Simulation summary

1. MoP in P-6m2, vacancy-mediated Sn diffusion, on Mo's site, paired with a vacancy of Mo: PBEsol on r2SCAN geometries (remark: not checked against measurements; a structure wasn't relaxed in its final electronic state) solute-vacancy binding energy (positive if they attract) 0.48 eV
2. SiBrCl2* → SiBrCl* + Cl* on Si-terminated HfSi(210) (b < c < a): rev-vdW-DF2 (remark: not checked against measurements) reaction energy (each species adsorbed separately) -0.37 eV